Simulation summary

crystal  symmetry  case  functional  result
RuCo2Ni2Si10  R-3m  -  PBE  mean atomic volume 13 Å³/atom
Sc2AlN3  Immm  -1.5% biaxial strain in the (001) plane  LDA  strain energy 7.713 meV/atom; average in-plane stress (tensile positive) -8.373 GPa